Computed values

Calculations on TiBeP in No. 194 with r²SCAN yield a formation energy of -0.71 eV per atom.
With HSE06, we obtain for NaGdZn6Ni8(CN)32 in I-4 a calculated band gap of 4.10 eV.
With HSE06, we obtain for SrCa3GeSi in No. 31 a net magnetic moment of 0.00 μB per atom.
Calculations on ZnAlSiN3 in No. 4 with r²SCAN yield a density of 4.36 g/cm³, an energy above competing phases of 4 meV/atom and a cohesive energy of 5.20 eV/atom.